(311)-oriented CoIrBe$_{2}$ surface (Fm$\bar{3}$m, cubic) by DFT (r2SCAN) -> WF 4.61 eV
As$_{3}$Te$_{4}$ (R$\bar{3}$m, rhombohedral) by DFT (LDA) -> ρ 6.78 g/cm³, formation energy with respect to competing phases 41 meV/atom, density of states at the Fermi level 0.48 per eV per atom
TiCu$_{3}$Al (Cmcm, orthorhombic) by DFT (r2SCAN) -> bulk elastic modulus 151 GPa
(301)-oriented Mg$_{8}$Al surface (I4/mmm, tetragonal) by r2SCAN+rVV10 -> WF 3.86 eV
Nb3Rh7 (C2/m) by DFT (r2SCAN) -> cell volume per atom 14.8 Å³ per atom
KNb$_{6}$S$_{8}$ (P$\bar{3}$, trigonal) by DFT (r2SCAN) -> heat of formation -1.36 eV/atom
Sr3PbO4 (Pmn21) by DFT (r2SCAN) -> heat of formation -2.53 eV/atom
ZrCuSn$_{2}$ (P4/nmm, tetragonal) by DFT (r2SCAN) -> elastic shear modulus 47 GPa, Young modulus 122 GPa